First-principles data

| Compound | Symmetry | System | Method | Remark | Result |
|---|---|---|---|---|---|
| YAG (Al5Y3O12) | - | Co in an interstitial position (Co(i)) | HSE06 hybrid DFT | this charge state isn't settled | distance from the Co atom to its nearest neighbour, O (charge +3) 1.71 Å; distance from the Co atom to its nearest neighbour, O (charge +2) 1.84 Å; distance from the Co atom to its nearest neighbour, O (charge +1) 1.84 Å; distance from the Co atom to its nearest neighbour, O (charge 0) 1.82 Å |
| GaInZnO4 | R3m | Co in an interstitial position (Co(i)) | HSE06 hybrid DFT | - | distance from the Co atom to its nearest neighbour, O (charge +2) 2.06 Å; distance from the Co atom to its nearest neighbour, O (charge +1) 2.13 Å |
| tausonite (TiSrO3) | - | Co substitutional on Sr (CoSr) | DD-RSH-CAM | - | distance from the Co atom to its nearest neighbour, O (charge -1) 2.05 Å; displacement of the Co atom from the lattice site (charge -1) 0.96 Å |